Calculated properties

formula & symmetry & method & remark & energy of mixing from LiSbS2 and LiSbSe2 in the C2/c structure [meV/atom] \\
\hline
Li2Sb2SeS3 & P1 & DFT (PBEsol) & doubtful: the cell and its end members may not have kept one structure & 6.661 \\